Formula & Case & Functional & Remark & Result \\
\hline
bare Ru(0001) surface & Nb atom (bonded to 5 Cl, and to 3 Ru of the surface) of intact adsorbed NbCl5, coverage 0.99 per nm² & PBEsol ΔSCF on r2SCAN+rVV10 geometries & not checked against measurements; less sure for a transition metal in a compound & E_B(Nb 3d5/2) + Φ(adsorbate-free surface) − E_B(Nb 3d5/2 of Nb bonded to 5 Cl in gas-phase NbCl₅) -4.84 eV \\
OH-terminated α-cristobalite SiO₂(101) bearing 4.9 single Si–OH groups per square nanometer & Nb atom (bonded to 5 F, and to O of the surface) of intact adsorbed NbF5, coverage 0.61 per nm² & PBEsol ΔSCF on r2SCAN+rVV10 geometries & not checked against measurements; less sure, as electrons probably drifted into a level that the hole pulls down; less sure for a transition metal in a compound & XPS chemical shift of Nb 3d5/2 vs. Nb bonded to 5 F in NbF₅(g) -1.30 eV \\
H-terminated Si(100)-(2×1) (one H per dimer atom) & Nb atom (bonded to H and 5 Cl) of intact adsorbed NbCl5, coverage 0.85 per nm² & HSE06 ΔSCF on r2SCAN+rVV10 geometries & not checked against measurements; less sure, as electrons probably drifted into a level that the hole pulls down; less sure for a transition metal in a compound & XPS chemical shift of Nb 3d5/2 vs. Nb bonded to 5 Cl in NbCl₅(g) -2.41 eV \\